First-principles data

formula	symmetry	system	functional	remark	result
ZrSn₃S₇Se	P3m1	-	rVV10	-	lowest zone-centre optic mode frequency (negative when imaginary) 19.00 cm⁻¹
SrIr2O6	P-31m	+3.6% shear strain between [11-20] and [1-100]	r²SCAN	doubtful	lowest zone-centre optic mode frequency (negative when imaginary) -89.11 cm⁻¹
Tl₂Ga₂Se₃Te	R3m	+2.4% biaxial strain in the (0001) plane	rVV10	-	lowest zone-centre optic mode frequency (negative when imaginary) 17.51 cm⁻¹
M-fergusonite LuNbO₄	-	+2% biaxial strain in the (001) plane, other dimensions held	PET-MAD-S 1.6 (machine-learned potential)	-	lowest zone-centre optic mode frequency (negative when imaginary) 96.89 cm⁻¹
TaC	Cmcm	on the lattice of TaB	HSE06	-	lowest zone-centre optic mode frequency (negative when imaginary) -107.3 cm⁻¹
CsSnFBr₂	P2₁/m	at 3 GPa	PBEsol	-	lowest zone-centre optic mode frequency (negative when imaginary) 42.20 cm⁻¹
TiNb₃C₄	Pm3̄m	-	SevenNet-0 (machine-learned potential)	-	lowest zone-centre optic mode frequency (negative when imaginary) 112.0 cm⁻¹
Mo2ZrN	Cmmm	-	PBEsol	-	lowest zone-centre optic mode frequency (negative when imaginary) 132.8 cm⁻¹
Pb₂Cd₂S₃Te	Cm	-	PET-MAD-S 1.6 (machine-learned potential)	-	lowest zone-centre optic mode frequency (negative when imaginary) 34.84 cm⁻¹
LaSc₂NS₂	P3̄m1	-	HISS	-	lowest zone-centre optic mode frequency (negative when imaginary) 110.1 cm⁻¹
ordered Sc₀.₅Ga₀.₅N	R3m	-	r²SCAN	-	lowest zone-centre optic mode frequency (negative when imaginary) 77.28 cm⁻¹
NaK₂OCl	P4/mbm	-	SevenNet-l3i5 (machine-learned potential)	-	lowest zone-centre optic mode frequency (negative when imaginary) 24.65 cm⁻¹
MgCd7SSe7	P3m1	-0.5% biaxial strain in the (0001) plane	PBEsol	-	lowest zone-centre optic mode frequency (negative when imaginary) 16.98 cm⁻¹
CoBiS	Pmn2₁	+2.25% biaxial strain in the (010) plane	SevenNet-l3i5 (machine-learned potential)	-	lowest zone-centre optic mode frequency (negative when imaginary) 60.69 cm⁻¹
CaMgAgY	F4̄3m	+1.2% uniaxial strain along [110]	PBEsol	-	lowest zone-centre optic mode frequency (negative when imaginary) 68.81 cm⁻¹
AlPSnS	P3m1	-	LDA	-	lowest zone-centre optic mode frequency (negative when imaginary) 69.03 cm⁻¹
WSeTe	C2/m	-	rVV10	-	lowest zone-centre optic mode frequency (negative when imaginary) 96.21 cm⁻¹
AlAsSiS	P3m1	-	rev-vdW-DF2	-	lowest zone-centre optic mode frequency (negative when imaginary) 79.54 cm⁻¹; lattice thermal conductivity at 300 K, averaged over x, y and z 25.37 W/(m·K); κph(300 K) perpendicular to the c axis 36.67 W/(m·K); κL along the c axis at 300 K 2.754 W/(m·K); direction-averaged lattice contribution to the thermal conductivity at 300 K with every element isotopically pure 25.61 W/(m·K)
BaSr₂Sb₂	P3̄m1	-	PBEsol	-	lowest zone-centre optic mode frequency (negative when imaginary) 71.33 cm⁻¹
LiNbO₂	P6₃/mmc	+1% biaxial strain in the (10-10) plane	PET-OMat-S+D3(BJ) (machine-learned potential)	-	lowest zone-centre optic mode frequency (negative when imaginary) 63.13 cm⁻¹
SiCl₃	R3̄	at 2 GPa	LDA	-	lowest zone-centre optic mode frequency (negative when imaginary) 55.97 cm⁻¹
K2CdBr2Cl2	C2/m	-2.25% biaxial strain in the (001) plane	PET-OMAD-S (machine-learned potential)	-	lowest zone-centre optic mode frequency (negative when imaginary) 52.95 cm⁻¹
NbRuSi	P6̄m2	+3% biaxial strain in the (10-10) plane	rev-vdW-DF2	-	lowest zone-centre optic mode frequency (negative when imaginary) 116.0 cm⁻¹
Rh₂Zr₃Cd	Fmmm	-	PET-MAD-S 1.6 (machine-learned potential)	doubtful: it relaxed to a cell whose proportions differ from the given one's by over 8%	lowest zone-centre optic mode frequency (negative when imaginary) -91.90 cm⁻¹